Computed values

Cs₂BiF₆ (P3̄m1), neutral vacant Cs site (Va_Cs), 27-atom cell; HSE (remark: doubtful: the average over energy may be far from the value at the Fermi level itself, and can even change the other way); density of states within about 0.4 eV of the Fermi level 0.308 states/eV per atom